Simulation summary

## ordered Ta₀.₅Nb₀.₅P (Cm, #8)
GGA-PBE results
cell length a: 11.90 Å
unit cell dimension b: 3.336 Å
c-axis length: 6.690 Å

## cubic LaH₂, neutral hydrogen interstitial, 48-atom supercell
r²SCAN results
DOS within ~0.4 eV of EF: 0.281 states/eV per atom

## ZrB₂, film, in (112̄0) orientation,, around 9 angstroms thick, outermost zirconium swapped out for titanium
DFT-LDA results
electron work function: 4.75 eV

## Be₂Ir₄GaAl (R3̄m, #166)
r²SCAN results
remark: doubtful: the average over energy may be far from the value at the Fermi level itself, and can even change the other way
DOS within ~0.4 eV of EF: 0.259 states/eV per atom

## CuPt-type GaAs₀.₅Sb₀.₅ (112̄0) surface, 8.5 Å thin film
PBE+D3(BJ) results
remark: doubtful: it includes the strain energy of another functional's geometry
γ_surf: 0.66 J/m²

## NiSb₂ (010) surface (Pnnm, #58), 6.3 Å thin film
GGA-PBEsol results
DOS within ~0.2 eV of EF: 0.886 states/eV per atom

## YTlGe (Cmcm, #63)
revPBE results
calculated energy gap: 0.00 eV

## chalcopyrite CdGeP₂ (I4̄2d, #122)
GGA-PBEsol results
directionally averaged hole effective mass (harmonic mean): 0.149 mₑ
maximum phonon frequency at Γ (simulation cell): 377.1 cm-1